Calculated properties

Crystal; Space group; Case; Method; Remark; Result
amorphous SiO2 with 4.1 OH per nm²; -; "Ti atom (in Br2Ti; bonded to 2 Br, and to 2 O of the surface) of the adsorbed product of the step O-H* + O-TiBr3* → (O)2TiBr2* + HBr (earlier: TiBr4 binds at O-H and loses Br as HBr), coverage 0.69 per nm²"; r²SCAN ΔSCF on r²SCAN+rVV10 geometries; "its lab check passed, but had no case like this; one small patch, and a learned potential made the glass; the surface is metastable, as it has a lower form; its calibration, in a metal, may not carry over; the product may have lower forms; less sure for a transition metal in a compound"; Ti 2p3/2 core ionization energy (relative to the vacuum level of the surface with no adsorbate, calibrated using one experimental peak) 463.75 eV
amorphous phase of In-Ga-Zn-O with 1:4:1 cation stoichiometry; -; Ga atom (bonded to 4 O at 1.80 to 1.88 Å), non-defective cell, melt-quench realization 6; HSE06 on r²SCAN geometries; "such values missed their lab check; a learned potential made the glass"; ⁷¹Ga quadrupole coupling C_Q (eQV_zz/h) -18.4 MHz
initially bare amorphous InGaZnO4 surface at an adsorbed HBr coverage of 6.0 nm⁻²; -; 1.16 nm² supercell; r²SCAN+rVV10; "a rebuilt layer, which a real surface needn't reach; from a provisional projection; one patch of a glass that a learned potential made"; mean ICOHP of the intact back bonds to Ga, In, Zn after the modification (surface O bonded to 1 H of the added atoms) -3.78 eV
amorphous Ga-Zn oxide (Ga:Zn = 1:2); -; "O atom (bonded to 1 Ga and 3 Zn; 2.91 Å from the defect) at interstitial H (charge -1; as a hydroxyl; nearest metals Zn at 2.2 Å, Zn at 2.4 Å, Zn at 2.5 Å, Zn at 2.6 Å and Zn at 2.7 Å)"; r²SCAN; "not checked against measurements; a learned potential made the glass; metals trap two of the electrons, and in HSE06 such forms are almost never as stable as charge +1; includes a lasting rearrangement of the glass; without the cell's charged background, about 0.2 eV higher per unit of positive charge; with the core hole its sign may differ"; "O 1s binding energy shift without final-state effects, relative to the O average in the defect-free film 0.29 eV; initial-state O 1s core-level shift (CLS) from the same atom's binding energy in the pristine structure -0.04 eV"
Zr at the Mo(110)/β-Si3N4(0001) coincidence interface; -; substituting on the most compressed Mo site, one solute atom per 1.05 nm², matched at 15:2 surface cells, rotated by 19.5°, Si3N4 strained by 3.6% and 1.5%; r²SCAN; "not checked against measurements; an idealized interface, with no sites tried inside the Si3N4"; dopant or impurity segregation energy, bulk Mo substitutional site as zero (negative if trapped) -1.13 eV
Si(100)-(2×1), with one H on each dimer atom; -; "band of the Ru-C stretch of CH bonded to two C and Ru (mixed with the skeletal bend at CH bonded to two C and Ru; one mode per cell) at the reacting site after the step Si-H* + Ru(EtCp)(dmpd) → Si-Ru(EtCp)* + Hdmpd (dmpd = 2,4-dimethylpentadienyl), 1.2 nm² cell"; r²SCAN+rVV10; the product may have lower forms; "average length of the stretching bonds 2.151 angstrom; longitudinal interatomic force constant (Cartesian IFC) of the bond 7.3 eV/Å²; band composition (share of the assigned motion) 38 %"
MFM capacitor at V = 0 (film: Pca21 Hf0.5Zr0.5O2 (001), both electrodes: TiN (111) with Ti termination); -; 8 cation planes thick, ordered alloy, rock-salt TiN strained to fit the film, abrupt single-domain model, polarization counted from cubic fluorite, with 1/2 H added for each outermost cation at its top interface; RPBE on r²SCAN+rVV10 geometries; not checked against measurements; "Δ[(φn,top + φn,bottom)/2] between polarization states (up − down) 0.49 eV; energy of the up-polarized state relative to the down-polarized state -0.14 J/m^2"
Cl at the (11-23)[1-100] symmetric tilt grain boundary in hcp Ru; -; substituting on the most open Ru site, one solute atom per 0.83 nm²; r²SCAN; this method missed its lab check; dopant or impurity segregation energy, bulk Ru substitutional site as zero (negative if trapped) -1.74 eV
TaSi2; P6222, #180; (0001) cleavage, C40 structure, cleaved between layers 2.19 Å apart, both surfaces terminated by Ta and Si; RPBE on rescaled r²SCAN geometries; not checked against measurements; "ideal work of separation to form two surfaces relaxed with (1×1) periodicity 4.38 J/m^2; unrelaxed work of separation (both surfaces combined) 4.63 J/m^2; critical stress σc for rigid cleavage, estimated at the r²SCAN peak-stress opening 35.7 GPa"
p(2×2) buckled-dimer reconstruction of clean Ge(100); -; "band of the symmetric C-H stretch of CH2 bonded to C and N (the lower in wavenumber of 2 such; one mode per cell) at the reacting site after the step Hf(NEtMe)4 → Hf(NEtMe)3* + NEtMe*, 1.3 nm² surface cell"; r²SCAN+rVV10; the product may have lower forms; "average length of the stretching bonds 1.103 angstrom; longitudinal interatomic force constant (Cartesian IFC) of the bond 26.7 eV/Å²"
the aqueous oxidation of the Si-Si bond of Si(SiH3)(OH)2-SiH3 (a cluster model of silicon) by HO2⁻; -; 2 further explicit waters, etchant at 1 mol/L, multistep oxidation; LC-ωPBE-D3(BJ)/SMD//B3LYP-D4; this method missed its lab check; "Gibbs free energy of the reactant complex relative to the separated reactants at 25 °C 1.5 kJ/mol; ΔG of TS1 for Si-O bond formation at 25 °C with respect to the separate reactants 22.3 kJ/mol; ΔG of the adduct intermediate with respect to the separate reactants at 25 °C 9.7 kJ/mol; TS2 free energy relative to the sum of the isolated reactants (Si-O forms as Si-Si and O-O break with H transfer, T = 25 °C) 36.7 kJ/mol; G_rel of the product complex (25 °C, reference: infinitely separated reactants) -538.9 kJ/mol"
isolated slab with 6 metal-atom layers built from bulk P21/c ZrO2 in the (001) orientation; -; bare 2×1 supercell of 54 Å² with 1 Ce substituting for Zr, dopants in the surface cation layer; LDA on r²SCAN+rVV10 geometries; the same calculation in r2SCAN+rVV10 missed its lab check; Ce segregation energy relative to the film centre, negative when favourable -0.759 eV per Ce
AlN; -; Si(Al)–Ge(Al) complex, charge -1, spin 1/2, about Cs symmetry, nucleus: N with 4 Al at 1.87 to 1.91 Å, 3.39 Å from the atom with the most spin, mean of 2 alike; HSE06; this charge is never the stable one; "isotropic part of the nitrogen-14 hyperfine tensor 10.1 MHz; ¹⁴N anisotropic hyperfine constant b (A∥ = a + 2b) 1.05 MHz; quadrupolar coupling constant CQ for nitrogen-14 -0.14 MHz; η_EFG 0.55; integrated spin magnetization in the atom's Voronoi volume 0.033 electrons; site-projected net spin of s character (PAW sphere) 0.003 electrons"
the second intermediate in the aqueous cleavage of the Si-O bond of Si(OH)3-OB(OH)2 (a cluster model of borosilicate glass) by H3PO4 with H3O⁺; -; "3 further explicit waters, etchant at 1 mol/L, its parts already together, associative path; at this point: adduct"; ωB97M-V/SMD//B3LYP-D4; -; "WBI(Si–O_leaving) 0.34; charge of the central Si in Knizia's intrinsic atomic orbital scheme 1.89 e; IAO partial charge of the leaving oxygen atom -0.71 e"
HF-induced splitting of Si(GeH3)(OH)2-GeH3 (SiGe model cluster) at its Si–Ge bond under aqueous conditions; -; no further explicit waters, etchant at 1 mol/L, direct path with no adduct; r²SCAN-D4/SMD//B3LYP-D4; this method missed its lab check; "Gibbs free energy of the reactant complex relative to the separated reactants at 25 °C 1.9 kJ/mol; free-energy barrier from the separated reactants for Si–F bond formation and Si–Ge bond cleavage with hydrogen transfer at 25 °C 136.4 kJ/mol; G_rel of the product complex (25 °C, reference: infinitely separated reactants) -119.8 kJ/mol"
a Ge dangling bond (backed by two Si and one Ge) near the interface of SiO2 on relaxed Si0.25Ge0.75(001); -; 0.9 Å into the Si0.25Ge0.75 from interface 1, total charge 0, reaction: Ge-H + H2O → Ge-OH + H2; HSE06; "one path at one site in one model; the products have a lower arrangement; not checked against measurements"; relative energy of the final state (zero = neutral passivated site alone + H2O gas) 0.91 eV